Simulation summary

chlorine-terminated m-HfO2(-111) with a Cl surface density of 9.2 nm⁻², reaction Hf(CH3COO)3* + Cl* + CH3COOH(g) → Hf(CH3COO)4* + HCl(g) at a top Hf atom (originally bonded to 4 O and 3 Cl), 1.31 nm^2 surface supercell by HSE06-D3(BJ)//r2SCAN+rVV10 (remark: not checked against measurements; includes the strain of a crowded layer; may include a rearrangement of the surface) → reaction energy for uptake of the ligand -0.18 eV